Computed values

We ran r²SCAN+rVV10 on a free-standing Hf₀.₅Zr₀.₅O₂ slab (parent phase: polar orthorhombic Pca21, orientation: (001), cation layers: 6) (c-axis polar, Hf and Zr planes alternating, (1×2) cell, 2 OH⁻ adsorbed at the positive polar face and 2 H⁺ at the negative polar face, 1 Zn substituted for Hf and 1 O vacancy in each 53 Å² cell, dopants in the first cation layer of the positive polar face) (remark: not checked against measurements; the doped film is only metastable) and found that its mean change on doping in the bond vectors of cation layer 1 (counted from the polarization's positive face) is 0.42 Å, its mean change on doping in the bond vectors of cation layer 2 (counted from the polarization's positive face) is 0.14 Å, its mean change on doping in the bond vectors of cation layer 3 (counted from the polarization's positive face) is 0.06 Å, its mean change on doping in the bond vectors of cation layer 4 (counted from the polarization's positive face) is 0.02 Å, its mean change on doping in the bond vectors of cation layer 5 (counted from the polarization's positive face) is 0.01 Å and its mean change on doping in the bond vectors of cation layer 6 (counted from the polarization's positive face) is 0.00 Å.
We ran r²SCAN+rVV10 on I41/amd TiO₂ (anatase) as a freestanding (101) slab 6 cation layers thick ((2×1) slab cell, clean, 2 Sm-for-Ti substitution and 1 V_O per 39 Å² surface unit cell, dopants in the surface cation plane) (remark: not checked against measurements) and found that its mean change on doping in the bond vectors of cation layer 1 (counted from the face near the dopants) is 0.86 Å, its mean change on doping in the bond vectors of cation layer 2 (counted from the face near the dopants) is 0.29 Å, its mean change on doping in the bond vectors of cation layer 3 (counted from the face near the dopants) is 0.08 Å, its mean change on doping in the bond vectors of cation layer 4 (counted from the face near the dopants) is 0.04 Å, its mean change on doping in the bond vectors of cation layer 5 (counted from the face near the dopants) is 0.02 Å and its mean change on doping in the bond vectors of cation layer 6 (counted from the face near the dopants) is 0.01 Å.
When a free-standing HfO₂ slab (parent phase: polar orthorhombic Pca21, orientation: (111), cation layers: 6) (polarization ∥ c, OH⁻ on +P and H⁺ on −P, 1 of each per 45 Å² cell, with 2 La_Hf and 1 O vacancy, dopants placed mid-slab) is calculated with r²SCAN+rVV10 (remark: not checked against measurements), the mean change on doping in the bond vectors of cation layer 1 (counted from the polarization's positive face) is 0.03 Å, the mean change on doping in the bond vectors of cation layer 2 (counted from the polarization's positive face) is 0.13 Å, the mean change on doping in the bond vectors of cation layer 3 (counted from the polarization's positive face) is 0.61 Å, the mean change on doping in the bond vectors of cation layer 4 (counted from the polarization's positive face) is 0.74 Å, the mean change on doping in the bond vectors of cation layer 5 (counted from the polarization's positive face) is 0.26 Å and the mean change on doping in the bond vectors of cation layer 6 (counted from the polarization's positive face) is 0.08 Å.
We ran r²SCAN+rVV10 on a free-standing Hf₀.₅Zr₀.₅O₂ slab (parent phase: polar orthorhombic Pca21, orientation: (010), cation layers: 6) (polar axis c, Hf and Zr in alternate planes, 2×1 cell, bare, doped with 2 Y for Hf and 1 O vacancy per 53 Å² cell, dopants in the outermost cation layer) (remark: not checked against measurements) and found that its mean change on doping in the bond vectors of cation layer 1 (counted from the face near the dopants) is 0.67 Å, its mean change on doping in the bond vectors of cation layer 2 (counted from the face near the dopants) is 0.29 Å, its mean change on doping in the bond vectors of cation layer 3 (counted from the face near the dopants) is 0.11 Å, its mean change on doping in the bond vectors of cation layer 4 (counted from the face near the dopants) is 0.02 Å, its mean change on doping in the bond vectors of cation layer 5 (counted from the face near the dopants) is 0.01 Å and its mean change on doping in the bond vectors of cation layer 6 (counted from the face near the dopants) is 0.00 Å.
We ran r²SCAN+rVV10 on an M-phase (P21/c) ZrO₂ (-111) film with 6 layers of metal ions and vacuum on both sides (gadolinium doping in the outermost cation plane, 2 Gd in place of Zr plus 1 O vacancy per 44 Å², bare surfaces) (remark: not checked against measurements) and found that its mean change on doping in the bond vectors of cation layer 1 (counted from the face near the dopants) is 0.46 Å, its mean change on doping in the bond vectors of cation layer 2 (counted from the face near the dopants) is 0.08 Å, its mean change on doping in the bond vectors of cation layer 3 (counted from the face near the dopants) is 0.02 Å, its mean change on doping in the bond vectors of cation layer 4 (counted from the face near the dopants) is 0.01 Å, its mean change on doping in the bond vectors of cation layer 5 (counted from the face near the dopants) is 0.00 Å and its mean change on doping in the bond vectors of cation layer 6 (counted from the face near the dopants) is 0.00 Å.
When a free-standing (111) film of 6 cation layers cut from monoclinic (P21/c) HfO2 (bare, doped with 1 Ti for Hf per 49 Å² cell, dopants in the outermost cation layer) is calculated with r²SCAN+rVV10 (remark: not checked against measurements), the mean change on doping in the bond vectors of cation layer 1 (counted from the face near the dopants) is 0.19 Å, the mean change on doping in the bond vectors of cation layer 2 (counted from the face near the dopants) is 0.04 Å, the mean change on doping in the bond vectors of cation layer 3 (counted from the face near the dopants) is 0.01 Å, the mean change on doping in the bond vectors of cation layer 4 (counted from the face near the dopants) is 0.01 Å, the mean change on doping in the bond vectors of cation layer 5 (counted from the face near the dopants) is 0.00 Å and the mean change on doping in the bond vectors of cation layer 6 (counted from the face near the dopants) is 0.00 Å.
When an M-phase (P21/c) ZrO₂ (-111) film with 6 layers of metal ions and vacuum on both sides (bare, defects per 44 Å²: 2 Ga on Zr and 1 V_O, dopant position: cation layer 2 (surface = 1)) is calculated with r²SCAN+rVV10 (remark: not checked against measurements), the mean change on doping in the bond vectors of cation layer 1 (counted from the face near the dopants) is 0.87 Å, the mean change on doping in the bond vectors of cation layer 2 (counted from the face near the dopants) is 0.53 Å, the mean change on doping in the bond vectors of cation layer 3 (counted from the face near the dopants) is 0.22 Å, the mean change on doping in the bond vectors of cation layer 4 (counted from the face near the dopants) is 0.13 Å, the mean change on doping in the bond vectors of cation layer 5 (counted from the face near the dopants) is 0.08 Å and the mean change on doping in the bond vectors of cation layer 6 (counted from the face near the dopants) is 0.06 Å.
We ran r²SCAN+rVV10 on an M-phase (P21/c) HfO₂ (001) film with 6 layers of metal ions and vacuum on both sides (unpassivated slab, 2×1 in-plane supercell, 1 Ba in place of Hf and 1 missing O per 53 Å², dopants in the second cation plane) (remark: not checked against measurements) and found that its mean change on doping in the bond vectors of cation layer 1 (counted from the face near the dopants) is 0.84 Å, its mean change on doping in the bond vectors of cation layer 2 (counted from the face near the dopants) is 0.85 Å, its mean change on doping in the bond vectors of cation layer 3 (counted from the face near the dopants) is 0.29 Å, its mean change on doping in the bond vectors of cation layer 4 (counted from the face near the dopants) is 0.13 Å, its mean change on doping in the bond vectors of cation layer 5 (counted from the face near the dopants) is 0.07 Å and its mean change on doping in the bond vectors of cation layer 6 (counted from the face near the dopants) is 0.05 Å.
We ran r²SCAN+rVV10 on an isolated slab with 6 metal-atom layers built from bulk P42/nmc Hf₀.₅Zr₀.₅O₂ in the (101) orientation (indexed on a 3.6 × 3.6 × 5.2 Å cell, Hf and Zr in alternate planes, with 2 H2O taken up on each face, doped with 1 Ti for Hf per 45 Å² cell, dopants in the middle layers) (remark: not checked against measurements; the doped film is only metastable; sensitive to the arrangement of H) and found that its mean change on doping in the bond vectors of cation layer 1 (counted from the face with the higher vacuum level before doping) is 0.03 Å, its mean change on doping in the bond vectors of cation layer 2 (counted from the face with the higher vacuum level before doping) is 0.08 Å, its mean change on doping in the bond vectors of cation layer 3 (counted from the face with the higher vacuum level before doping) is 0.14 Å, its mean change on doping in the bond vectors of cation layer 4 (counted from the face with the higher vacuum level before doping) is 0.09 Å, its mean change on doping in the bond vectors of cation layer 5 (counted from the face with the higher vacuum level before doping) is 0.03 Å and its mean change on doping in the bond vectors of cation layer 6 (counted from the face with the higher vacuum level before doping) is 0.04 Å.
When a free-standing (101) film of 6 cation layers cut from tetragonal (P42/nmc) HfO2 (indexed on a 3.6 × 3.6 × 5.2 Å cell, bare, doped with 1 Al for Hf and 1 interstitial H per 45 Å² cell, dopants in the middle layers) is calculated with r²SCAN+rVV10 (remark: not checked against measurements; the doped film is only metastable), the mean change on doping in the bond vectors of cation layer 1 (counted from the surface, mean of both faces) is 0.23 Å, the mean change on doping in the bond vectors of cation layer 2 (counted from the surface, mean of both faces) is 0.22 Å and the mean change on doping in the bond vectors of cation layer 3 (counted from the surface, mean of both faces) is 0.22 Å.
When a free-standing Hf₀.₅Zr₀.₅O₂ slab (parent phase: polar orthorhombic Pca21, orientation: (001), cation layers: 6) (c-axis polar, Hf and Zr planes alternating, (1×2) cell, 2 OH⁻ adsorbed at the positive polar face and 2 H⁺ at the negative polar face, 2 Nd substituted for Hf and 1 O vacancy in each 53 Å² cell, dopants in the first cation layer of the positive polar face) is calculated with r²SCAN+rVV10 (remark: not checked against measurements; includes a lasting rearrangement of the host), the mean change on doping in the bond vectors of cation layer 1 (counted from the polarization's positive face) is 0.81 Å, the mean change on doping in the bond vectors of cation layer 2 (counted from the polarization's positive face) is 0.24 Å, the mean change on doping in the bond vectors of cation layer 3 (counted from the polarization's positive face) is 0.08 Å, the mean change on doping in the bond vectors of cation layer 4 (counted from the polarization's positive face) is 0.03 Å, the mean change on doping in the bond vectors of cation layer 5 (counted from the polarization's positive face) is 0.01 Å and the mean change on doping in the bond vectors of cation layer 6 (counted from the polarization's positive face) is 0.01 Å.
We ran r²SCAN+rVV10 on an antipolar o-ZrO₂ (001) film (Pbca, freestanding, 6 cation layers thick) (indexed on a 10.1 × 5.3 × 5.1 Å cell, bare, doped with 1 La for Zr and 1 interstitial H per 53 Å² cell, dopants in the middle layers) (remark: not checked against measurements) and found that its mean change on doping in the bond vectors of cation layer 1 (counted from the surface, mean of both faces) is 0.18 Å, its mean change on doping in the bond vectors of cation layer 2 (counted from the surface, mean of both faces) is 0.17 Å and its mean change on doping in the bond vectors of cation layer 3 (counted from the surface, mean of both faces) is 0.17 Å.